First-principles data

Ti2TaFe (P4/mmm), (110) surface, 10.5 Å film by r2SCAN+rVV10 → density of states N(E) averaged over approximately EF ± 0.2 eV 0.839 states/eV per atom
tetragonal CrCo3 (P4/mmm, #123), neutral point defect Va_Cr, 32-atom cell by DFT (r2SCAN) (remark: doubtful) → mean radial shift ⟨Δr⟩ of the defect's first neighbours (negative if inward) -0.009 Å, largest displacement of a host atom 0.108 Å